| Compound | Symmetry | Case | Functional | Remark | Energy of formation [eV per atom] |
|---|---|---|---|---|---|
| Mg2ZnCl6 | C2/m, no. 12 | - | PBEsol+D3(BJ) | doubtful: it includes the strain energy of another functional's geometry | -1.75 |
| Hf3TaSe8 | - | 2D sheet | PBE | - | -1.23 |
| ZrTiCl6 | P-31m, no. 162 | - | PET-OMat-S (machine-learned potential) | doubtful: it includes the strain energy of another functional's geometry | -1.89 |
| W2Se3Te | P3m1, no. 156 | - | r2SCAN+D3(BJ) | - | -0.46 |
| tetragonal strontium stannate | I4/mcm, no. 140 | - | PBEsol+D3(BJ) | - | -2.49 |
| zinc metastannate | Pca21, no. 29 | - | MACE-MPA-0 (machine-learned potential) | - | -1.64 |
| Al2B3N5 | R3m | - | LAK | doubtful: it includes the strain energy of another functional's geometry | -1.06 |
| InGaAlP3 | Imm2, no. 44 | - | SCAN | - | -0.49 |
| HfRh3 | Pm-3m, no. 221 | - | PBEsol | - | -0.76 |
| Li2SrGa2 | I4/mmm, no. 139 | - | SCAN | - | -0.33 |
| CsFeS2O8 | P-3m1, no. 164 | - | PBE+U | - | -1.99 |
| stannite Cu2HgSnSe4 | - | - | PET-OMAD-S+D3(BJ) (machine-learned potential) | - | -0.19 |